{"formula": "monolayer MoS₂ capped with amorphous HfO₂", "case": "O atom (bonded to 2 Hf at 1.97 to 1.98 Å with an angle of 102°; 0.0 Å from the defect's centre; 1.2 Å into the amorphous HfO2 from the interface) at an O dangling bond (backed by two Hf) (charge -1; 1.2 Å into the amorphous HfO2 from the interface) in a stack", "xc": "r²SCAN ΔSCF on HSE06+D3(BJ) geometries", "remark": "atoms' shifts narrowly missed their lab check; one small model of the interface", "core-level O 1s binding-energy shift (relative to the mean line inside the amorphous HfO2 without the defect) [eV]": -1.57}
{"formula": "low quartz (SiO₂)", "case": "B_Si–Kᵢ, charge +1, spin 1/2, about C1 symmetry, nucleus: O with 1 Si at 1.65 Å and 1 K at 2.44 Å, with the most spin", "xc": "PBEsol on HSE06 geometries", "isotropic ¹⁷O hyperfine coupling a [MHz]": -21.7, "axial ¹⁷O hyperfine coupling b (A∥ = a + 2b) [MHz]": -113, "quadrupole coupling eQVzz/h of ¹⁷O [MHz]": -12.9, "net spin on the atom (in its Voronoi cell) [electrons]": 0.774}
{"formula": "amorphous mixed oxide of indium, gallium and zinc in the atomic proportions 2:1:2", "case": "O atom (bonded to 3 In and 1 Zn at 2.03 to 2.40 Å), pristine structure from quench run 7", "xc": "HSE06 on r²SCAN geometries", "remark": "such values missed their lab check; a learned potential made the glass", "quadrupole coupling C_Q of ¹⁷O [MHz]": 5.10}
{"formula": "silver diffusion along the CSL heterointerface of Cu(111) and Al-terminated α-phase Al₂O₃(0001)", "case": "13:4 supercell match, relative rotation 13.9°, with the strain (-4.2% and -4.2%) applied to Al₂O₃", "xc": "PBEsol", "remark": "the same calculation in r2SCAN missed its lab check; an idealized interface; metastable, as the host can rebuild around the defect; the cell's two interfaces act on each other across the thin layer", "energy of the Ag interstitial or interstitialcy above the most stable state of Ag there [eV]": 0.80}
{"formula": "Cu", "sg": "Fm-3m", "case": "cleavage through a sheet of Be on Cu sites in the (100) plane, 3.92 Be per nm² or 1 per 4 primitive cells of the plane, neutral cell, cut between atomic planes 1.79 Å apart", "xc": "PBEsol on rescaled r²SCAN geometries", "remark": "not checked against measurements", "change in the rigid work of separation per Be atom (from the pure crystal's) [eV]": 0.18, "peak traction (in rigid separation, estimated at r2SCAN's peak opening) [GPa]": 25.0, "relative change in the peak traction (from the pure crystal's, estimated at r2SCAN's peak opening) [%]": 0.4}
{"formula": "monoclinic ZrO₂", "sg": "P2₁/c", "case": "point defect Ag_Zr, charge +2, spin 1/2, about C1 symmetry, nucleus: Zr with 7 O at 2.03 to 2.28 Å, 2.17 Å from the atom with the most spin", "xc": "r²SCAN on HSE06 geometries", "remark": "a lower, rearranged state exists", "quadrupole coupling eQVzz/h of ⁹¹Zr [MHz]": -22.2, "net spin on the atom (in its Voronoi cell) [electrons]": -0.013}
{"formula": "single Ta adatom on free-standing pristine monolayer h-BN under 4% biaxial tensile strain", "xc": "RPBE on r²SCAN+rVV10 geometries", "remark": "the same calculation in r2SCAN+rVV10 missed its lab check", "binding energy (at its deepest site, against the free atom, positive if bound) [eV]": 0.35, "energy relative to the free atom (at the transition state for passing through) [eV]": 2.59}
{"formula": "Ru", "sg": "Fm-3m", "case": "relaxed [111] tensile loading at a fixed hydrostatic pressure of −2 GPa, stress and strain measured from equilibrium at that pressure", "xc": "r²SCAN", "remark": "past the first instability in r2SCAN", "true tensile stress (at 20% tensile strain) [GPa]": 50.3, "true tensile stress (at 22.5% tensile strain) [GPa]": 49.2}
{"formula": "gas-phase dissociative ionization e⁻ + Co(tBu-dad)2 → Co(tBu-dad)⁺ + tBu-dad + 2 e⁻", "case": "tBu-dad: 1,4-di-tert-butyl-1,4-diazabutadiene", "xc": "r²SCAN-D4//ωB97X-D3(BJ)", "remark": "not checked against measurements", "thermochemical threshold energy at 0 K [eV]": 8.99}
{"formula": "gas-phase oxidative addition Rh(MeCp) + Cl2 → Rh(MeCp)Cl2", "xc": "ωB97X-D3(BJ)", "Hirshfeld charge on the Rh in the first reactant [e]": 0.23, "Cl-Cl distance (reacting bond in the second reactant) [Å]": 1.98, "Cl-Cl Mayer bond order (reacting bond in the second reactant)": 1.10, "Hirshfeld charge on the Cl at the reaction site in the second reactant [e]": 0}
{"formula": "gas-phase ligand-exchange reaction WBr₅ + AlCl₃ → WBr₄Cl + AlBrCl₂", "xc": "collision-limit rate theory on PW6B95-D3(BJ)//ωB97X-D3(BJ)", "remark": "not checked against measurements; no saddle was found, and the real rate may be far lower; strong spin-orbit coupling is left out", "log10 of an upper bound on the rate constant in cm³ molecule⁻¹ s⁻¹ (100 °C, high-pressure limit)": -9.9, "log10 of an upper bound on the rate constant in cm³ molecule⁻¹ s⁻¹ (200 °C, high-pressure limit)": -9.8, "log10 of an upper bound on the rate constant in cm³ molecule⁻¹ s⁻¹ (300 °C, high-pressure limit)": -9.8, "log10 of an upper bound on the rate constant in cm³ molecule⁻¹ s⁻¹ (400 °C, high-pressure limit)": -9.7}
{"formula": "tetragonal (P42/nmc) phase of Hf₀.₅Zr₀.₅O₂ with cation-site Y on 6.25% of cation sites and anion-site Cl on 3.12% of anion sites", "case": "unstressed, disorder represented by a single Hf₁₅Zr₁₅Y₂O₆₂Cl₂ quasirandom cell", "xc": "PBEsol", "remark": "not checked against measurements; the tetragonal cell is distorted, and is tetragonal only on average", "shortest edge of the pseudocubic cell [Å]": 5.118, "middle edge of the pseudocubic cell [Å]": 5.121, "longest edge of the pseudocubic cell [Å]": 5.251}
{"formula": "O3≡Ge• dangling bond near the GeO₂/Ge(001) interface", "case": "3.7 Å into the amorphous GeO2 from interface 2, total charge 0, reaction: Ge-H + HCl → Ge-Cl + H2", "xc": "HSE06", "remark": "one path at one site in one model; the reactants have a lower arrangement; not checked against measurements", "energy of the initial state relative to the neutral passivated site alone and HCl in the gas [eV]": 0.05}
{"formula": "a shorted capacitor of polar (Pca21) Hf0.5Zr0.5O2 (001) between W(110) electrodes", "case": "8 cation planes thick, ordered alloy, bcc W strained to fit the film, abrupt single-domain model, polarization counted from cubic fluorite, with Zr in place of all the outermost cations at its top interface, polarized toward the top interface", "xc": "PBEsol on r²SCAN+rVV10 geometries", "remark": "not checked against measurements", "out-of-plane electric field in the film (negative if it opposes the polarization) [MV/cm]": 2.9}
{"formula": "monoclinic HfO2", "sg": "P21/c", "case": "Nb on Hf's site next to interstitial F, in its lowest form at each charge", "xc": "r²SCAN", "remark": "the supercell may bias an open shell's anisotropy; not checked against measurements", "lowest principal value of the elastic dipole (positive if it expands the crystal) (charge -1, Fermi level at the valence band top) [eV]": -0.4, "middle principal value of the elastic dipole (positive if it expands the crystal) (charge -1, Fermi level at the valence band top) [eV]": 2.1, "highest principal value of the elastic dipole (positive if it expands the crystal) (charge -1, Fermi level at the valence band top) [eV]": 5.5}
{"formula": "hydroxylated β-Ga2O3(010), with 5.8 terminal OH and 5.8 bridging OH per nm²", "case": "O atom (bonded to H and C, and to Ga of the surface; donating 2 H bonds to O) of intact adsorbed MeOH, coverage 0.73 per nm²", "xc": "r²SCAN ΔSCF on r²SCAN+rVV10 geometries", "remark": "its lab check passed, but had no case like this", "core-level O 1s binding energy (from the vacuum level of the adsorbate-free surface, calibrated to one measured line) [eV]": 538.70, "core-level O 1s binding-energy shift (relative to the substrate's own line) [eV]": 2.96, "initial-state part of the O 1s shift (relative to the substrate's own line) [eV]": 1.59, "final-state (screening) part of the O 1s shift (relative to the substrate's own line) [eV]": 1.37}
{"formula": "Ge(100)-(2×1), with one OH and one H on each dimer, and every OH on the same side of the row", "case": "Hf atom (in C8H25HfN4; bonded to 4 N, and to 2 O of the surface) of reacted Hf(NMe2)4 (turned into C8H26HfN4O (with H2O from the slab, on Ge and O)), coverage 0.78 per nm²", "xc": "r²SCAN on r²SCAN+rVV10 geometries", "remark": "other products may be lower", "Bader charge of Hf (ground state) [e]": 2.51, "Bader charge of Hf (with the core hole, counting its charge) [e]": 2.54, "adsorbate's gain of Bader electrons with the core hole (which overstates the charge transfer)": 0.36}
{"formula": "Al", "sg": "Fm-3m", "case": "random substitution of aluminum by argon, c = 2.9/100 per lattice site", "xc": "PBEsol", "remark": "many defects may have changed form on relaxing", "density [g/cm³]": 2.71, "volume change from the perfect crystal with as many sites (uncertain by 0.5 points or more) [%]": 3.4}
{"formula": "cubic Y₂O₃", "sg": "Ia-3", "case": "point defect Zn_Y, spin-1 defect with charge +1, at the yttrium site surrounded by 6 oxygen atoms at an average of 2.28 Å, symmetry close to C2", "xc": "r²SCAN on HSE06 geometries", "remark": "a lower, rearranged state exists", "net spin on all the O atoms [electrons]": 2.05, "net spin on all the Y atoms [electrons]": -0.06, "net spin on all the Zn atoms [electrons]": 0.00}
{"formula": "the reactant complex of the gas-phase protolysis Al(CH3)3 + PH3 → Al(CH3)2(PH2) + CH4", "case": "singlet", "xc": "ωB97X-D3(BJ)", "Al-C distance (bond that the reaction breaks) [Å]": 1.97, "Al-C Mayer bond order (bond that the reaction breaks)": 1.03, "H-P distance (bond that the reaction breaks) [Å]": 1.41, "H-P Mayer bond order (bond that the reaction breaks)": 0.96, "Al-P distance (bond that the reaction forms) [Å]": 2.56, "Al-P Mayer bond order (bond that the reaction forms)": 0.39}
{"formula": "Si(CH₃)₃(OC(CH₃)(CHC(CH₃)(O)))* dissociation to CH₃* + Si(CH₃)₂(OC(CH₃)(CHC(CH₃)(O)))* on the (0001) facet of cobalt", "xc": "RPBE//rev-vdW-DF2", "remark": "not checked against measurements", "reaction energy (each species adsorbed separately) [eV]": 0.16}
{"formula": "outward migration of hydrogen at Mo(111)", "case": "H adlayer at 15.5 at./nm² (8 at./cell), only the most weakly held atom starting below the surface, from its energetically preferred site within a depth of 2.15 Å to its preferred surface site", "xc": "RPBE on rescaled rev-vdW-DF2 geometries", "remark": "not checked against measurements; a lower route may have been missed", "overall barrier (without zero-point energy) [eV]": 0.15}
{"formula": "cubic La2O3", "sg": "Ia-3", "case": "Mg on La's site, on the 8a site with 6 O neighbours at a mean 2.45 Å", "xc": "DD-RSH-CAM", "remark": "a further charge may be stable; this method missed its lab check", "highest stable charge [e]": 2, "lowest stable charge [e]": -1}
{"formula": "amorphous mixed oxide of indium, gallium and zinc in the atomic proportions 1:2:1", "case": "O atom (bonded to 2 In, 1 Ga and 1 Zn at 1.91 to 2.20 Å), pristine structure from quench run 7", "xc": "HSE06 on r²SCAN geometries", "remark": "such values missed their lab check; a learned potential made the glass", "quadrupole coupling C_Q of ¹⁷O [MHz]": -2.54}